Cu3Si2 (R-3m); rev-vdW-DF2; DOS within ~0.4 eV of EF: 0.285 states/eV per atom
FePd3 (I4/mmm), (100) slab, 7.7 Å thick film; DFT (r2SCAN); magnetic moment: 1.07 μ_B/atom
ScIn6AlN8 (C2/m), neutral In vacancy (site 1 of 3), 32-atom cell; DFT (PBEsol); cell spin magnetic moment: 0.932 Bohr magnetons; maximum site-projected spin moment: 0.101 Bohr magnetons
Mg3BN3 (P6_3/m), (0001) slab, 4.5 Å thick film; MVS; valence band maximum below the vacuum level: 5.12 eV
AgZn2BO4 (I-42m); DFT (r2SCAN); volume per atom: 10.4 Å3/atom
CoGaGe (F-43m), (110) surface, 9.8 Å film; DFT-LDA; DOS within ~0.2 eV of EF: 0.693 states/eV per atom
Ti3MoSi4 (Cmc21); hybrid DFT (HSE06) (remark: doubtful: it includes the strain energy of another functional's geometry); ΔEf: -0.68 eV atom⁻¹
Ir2AuZn4 (Cmmm); DFT (PBEsol); DOS within ~0.4 eV of EF: 0.310 states/eV per atom
Mg3Si2 (P4/mbm), neutral Mg vacancy (4-fold site), 40-atom cell; hybrid DFT (HSE06); DOS within ~0.4 eV of EF: 0.228 states/eV per atom
LaScGa6 (P4/mmm), Zn substituting for Ga (next to 8 Ga, 2 La and 2 Sc), 1 in 24; DFT (r2SCAN) (remark: doubtful: the cell, or its vacuum, may be too small for this result); average distance from the dopant site to its 12 nearest neighbors: 2.959 Å
MgHgZn2S4 (R3m), I_{S} defect (next to 1 Hg and 3 Mg), on 1 of 16 sublattice sites; DFT (r2SCAN); unit-cell parameter a: 3.968 Å; unit-cell edge length c: 40.05 Å; average distance from the dopant site to its 4 nearest neighbors: 2.921 Å; atomic volume change ΔΩ/Ω0: 4.146 %
LaNi2Zn5, (010) thin film, thickness: approx. 7 Å, indexing: ordered cell, substitution: Hg for outermost Zn; DFT (PBEsol); ⟨dNN⟩: 2.517 Å; distance between the outermost atomic planes: 6.771 Å; shortest interatomic distance between a substituted site and the remainder of the film: 2.614 Å
V3Mn2Fe (P4/mmm), (110) slab, 8.0 Å thick film; DFT (PBEsol); workfunction: 4.82 eV
Co3GaAl2 (P4/mmm), (110) slab, 6.0 Å thick film; hybrid DFT (HSE06); workfunction: 4.70 eV
ScTi5Co6 (Immm), (001) slab, 18.9 Å thick film; DFT (r2SCAN) (remark: doubtful); ⟨dNN⟩: 2.539 Å; distance between the top and bottom atomic planes of the slab: 17.13 Å; minimum interatomic distance: 2.433 Å
Fe4Pd5 (I4/mmm), (100) slab, 8.0 Å thick film; hybrid DFT (HSE06) (remark: doubtful: it includes the strain energy of another functional's geometry); surface energy σ: 1.61 J/m²